## low-density non-crystalline InGaZnO<sub>4</sub> (mass density 5.53 g/cm³), O atom (bonded to 2 Ga and 2 Zn; to 2 Ga and 1 Zn without the defect; 3.19 Å from the defect) at an O vacancy (charge 0; the missing O was bonded to 1 In and 2 Ga; nearest metals Ga at 1.6 Å, In at 1.7 Å, Ga at 2.5 Å, Zn at 3.0 Å and Ga at 3.5 Å)
r²SCAN results
remark: such values missed their lab check; a learned potential made the glass
C_Q(¹⁷O): 3.75 MHz
EFG tensor asymmetry: 0.56